Computed values

[r2SCAN] lanthanum zinc silicide (La2Zn5Si3) [No. 115]: absorption of a small sphere in water (400 to 700 nm) = 12 μm²/μm³, absorption of a small sphere in water (700 to 1350 nm) = 3.7 μm²/μm³
[r2SCAN] Ni2PtZn4 [I4/mmm]: absorption of a small sphere in water (400 to 700 nm) = 25 μm²/μm³, absorption of a small sphere in water (700 to 1350 nm) = 4.0 μm²/μm³
[r2SCAN] intermetallic NiAu [No. 129]: absorption of a small sphere in water (400 to 700 nm) = 21 μm²/μm³, absorption of a small sphere in water (700 to 1350 nm) = 3.1 μm²/μm³
[r2SCAN] nickel iridium telluride (Ni2IrTe4) [No. 12]: absorption of a small sphere in water (400 to 700 nm) = 19 μm²/μm³, absorption of a small sphere in water (700 to 1350 nm) = 5.2 μm²/μm³
[r2SCAN] scandium titanium carbide (ScTiC2) [No. 194]: absorption of a small sphere in water (400 to 700 nm) = 15 μm²/μm³, absorption of a small sphere in water (700 to 1350 nm) = 8.4 μm²/μm³
[r2SCAN] magnesium rhodium silicide (Mg3Rh2Si) [No. 227]: absorption of a small sphere in water (400 to 700 nm) = 13 μm²/μm³, absorption of a small sphere in water (700 to 1350 nm) = 5.6 μm²/μm³
[r2SCAN+rVV10] Ba2PtGe [R3m]: absorption of a small sphere in water (400 to 700 nm) = 35 μm²/μm³, absorption of a small sphere in water (700 to 1350 nm) = 6.2 μm²/μm³
[r2SCAN] calcium ruthenium silicide (Ca2RuSi2) [No. 12]: absorption of a small sphere in water (400 to 700 nm) = 17 μm²/μm³, absorption of a small sphere in water (700 to 1350 nm) = 7.5 μm²/μm³